DFT results

With r²SCAN, we obtain for an O atom (bonded to 1 In, 1 Ga and 2 Zn; 2.95 Å from the defect) at an O vacancy (charge +2; the missing O was bonded to 2 In and 1 Zn; nearest metals Zn at 2.1 Å, In at 2.2 Å, In at 2.4 Å, Ga at 3.1 Å and Ga at 3.4 Å) in amorphous InGaZnO4 (remark: such values missed their lab check; a learned potential made the glass) a quadrupole coupling C_Q of ¹⁷O of 3.48 MHz and a field-gradient asymmetry η of 0.46.